DFT results

According to HSE06 hybrid DFT, Ruᵢ in 2H-WSe₂ [P6₃/mmc] (with the pure elements as reservoirs) (remark: a lower state may be missing; a hybrid suits this metal reservoir poorly; not checked against measurements) has a formation energy with Fermi level at valence band top (charge -2) of 5.88 eV.
At the r2SCAN with HSE06 band edges level, P on N's site in Ta3N5 [Cmcm] (on the 8f site with 4 Ta neighbours at a mean 2.12 Å, with chemical potentials relative to the elements of -0.37 eV for P and -1.02 eV for N) (remark: not checked against measurements) shows a formation energy with Fermi level at valence band top (charge +5) of -4.66 eV, a formation energy with Fermi level at valence band top (charge +4) of -3.62 eV, a formation energy with Fermi level at valence band top (charge +3) of -1.78 eV, a formation energy with Fermi level at valence band top (charge +2) of 0.43 eV and a formation energy with Fermi level at valence band top (charge 0) of 3.44 eV.